We ran r2SCAN on HSE06 geometries on La incorporated on the Hf sublattice (LaHf) in hafnon (HfSiO₄) (charge 0, spin 1/2, about C1 symmetry, nucleus: La with 8 O at 2.30 to 2.48 Å, part of the defect, 4.85 Å from the atom with the most spin) (remark: the defect's images may have set the spin's place) and found that its N↑ − N↓ in the atom's Voronoi cell is 0.006 electrons.

When S on O's site next to Zr on Hf's site in monoclinic HfO2 [P21/c] (charge -1, spin 1/2, on the O site with 3 Hf at a mean 2.08 Å, about C1 symmetry, nucleus: Hf with 7 O at 2.05 to 2.26 Å, 5.6 Å from the atom with the most spin) is calculated with PBEsol on HSE06 geometries, the N↑ − N↓ in the atom's Voronoi cell is 0.005 electrons.

We ran DD-PBE0 on HSE06 geometries on a Bi–Se defect pair (BiSi–SeSi) in Si-I (charge 0, spin 1/2, about C3v symmetry, nucleus: Bi with 3 Si at 2.62 to 2.63 Å and 1 Se at 3.16 Å, part of the defect, 3.86 Å from the atom with the most spin) (remark: probably depends on the cell's size) and found that its N↑ − N↓ in the atom's Voronoi cell is 0.008 electrons.

When a Be–Sc defect pair (BeSi–ScSi) in 4H-SiC (4H polytype, charge -2, spin 1/2, on the hexagonal site of Si and the quasi-cubic site of Si, about Cs symmetry, nucleus: Sc with 5 C at 2.10 to 2.79 Å, part of the defect, 2.11 Å from the atom with the most spin) is calculated with DD-PBE0 on HSE06 geometries, the N↑ − N↓ in the atom's Voronoi cell is 0.104 electrons.

We ran DFT-HSE06 on a Ga–Ti defect pair (GaAl–TiAl) in wurtzite AlN [#186] (charge 0, spin 1/2, about C1 symmetry, nucleus: Al with 4 N at 1.88 to 1.90 Å, 3.0 Å from the atom with the most spin) and found that its N↑ − N↓ in the atom's Voronoi cell is 0.004 electrons, its net s-electron spin within the atom's projector augmented-wave sphere is 0.001 electrons, its site-projected net spin of p character (PAW sphere) is 0.001 electrons and its Nd↑ − Nd↓ in the atom's PAW sphere is 0.001 electrons.

When a Si–O defect pair (Si_Al–Oᵢ) in α-Al₂O₃ [#167] (charge 0, spin 1/2, about C1 symmetry, nucleus: Si with 6 O at 1.70 to 1.95 Å, part of the defect, 3.72 Å from the atom with the most spin) is calculated with PBEsol on HSE06 geometries (remark: this charge is never the stable one), the N↑ − N↓ in the atom's Voronoi cell is 0.006 electrons.

When a F–Sc defect pair (FO–ScHf) in ordered Hf₀.₅Zr₀.₅O₂ [#7] (polar orthorhombic phase, Hf and Zr in alternate (001) planes, charge +1, spin 1/2, on the O site with 2 Hf and 1 Zr at a mean 2.11 Å, about C1 symmetry, nucleus: Sc with 6 O at 2.07 to 2.25 Å and 1 F at 2.15 Å, part of the defect, 2.25 Å from the atom with the most spin) is calculated with DFT-HSE06 (remark: a lower, rearranged state exists), the N↑ − N↓ in the atom's Voronoi cell is -0.008 electrons, the net s-electron spin within the atom's projector augmented-wave sphere is -0.001 electrons, the site-projected net spin of p character (PAW sphere) is -0.001 electrons and the Nd↑ − Nd↓ in the atom's PAW sphere is -0.008 electrons.

We ran DFT-HSE06 on a Cd–O defect pair (CdGa–OP) in zinc-blende GaP [#216] (charge -1, spin 1/2, about C3v symmetry, nucleus: Ga with 1 O at 2.05 Å and 3 P at 2.38 to 2.40 Å, with the most spin, mean of 3 alike) (remark: this charge is never the stable one; probably depends on the cell's size) and found that its N↑ − N↓ in the atom's Voronoi cell is 0.107 electrons, its net s-electron spin within the atom's projector augmented-wave sphere is 0.040 electrons, its site-projected net spin of p character (PAW sphere) is 0.046 electrons and its Nd↑ − Nd↓ in the atom's PAW sphere is 0.002 electrons.